First-principles data

compound; space group; system; observed; theory; remark; result
(1 0 0) vanadium sesquioxide surface; C2/m; 9.9 Å thick layer; V2O3 (R-3c): work function 4.9 eV (photoemission spectroscopy); HSE06; -; WF 5.02 eV
Cs2KRhCl6; Fm-3m; -; -; PBEsol; -; bulk modulus K 21 GPa
MgCd2Cl6; C2/m; sheet, 1 layer; -; rVV10; doubtful; harmonic average of the effective mass of holes over crystal directions 1.135 m_0
TiCr6P4; P-6m2; As substituting for P (6-fold site), 8.33% As; -; PBEsol; doubtful; "DOS near EF (about ±0.4 eV) 0.939 states/eV per atom; spin polarisation near the Fermi level 4.34 %; net spin magnetic moment per cell 3.544 μB; largest atomic spin magnetic moment 1.074 μB"
Lu2AlNbO7; Cm; neutral missing O atom (VO) (site 3 of 5), 33-atom host supercell; -; DSH; -; "calculated widest DOS gap near the Fermi level EF 4.407 eV; calculated ε(lowest unoccupied) − ε(highest occupied) 4.407 eV"
ordered MoSe1.6Te0.4; Cm; -; -; r2SCAN; doubtful; electron effective mass 0.63 m_0
Sn5Ge5Si6; P1; Pb substituting for Sn (site 1 of 5), 1 in 10; -; r2SCAN; -; "unit cell dimension a 4.133 angstrom; b 7.230 angstrom; c-axis length 14.18 angstrom; average nearest-neighbor distance at the 4-coordinate dopant site 2.669 angstrom; relative change in volume per atom 0.481 %"
Ir2Te3; Pbcn; -; -; LDA; doubtful: it includes the strain energy of another functional's geometry; heat of formation -0.02 eV/atom
(11-20) ZrNbCGe surface; P-3m1; 4.9 Å thick layer; -; r2SCAN; -; WF 3.61 eV
(1 0 0) PdPtGe surface; P4/nmm; 7.7 Å thick layer; -; MS-B86bl; -; DOS near EF (about ±0.2 eV) 0.432 states/eV per atom
Co4PtNi3; R3m; (11-20) surface, 6.3 Å film; -; PBEsol; -; magnetization M 1.19 μB per atom
(1 1 0) TiMo2 surface; I4/mmm; 8.8 Å thick layer; -; LDA; doubtful: it includes the strain energy of another functional's geometry; surface energy per unit area 2.90 J/m^2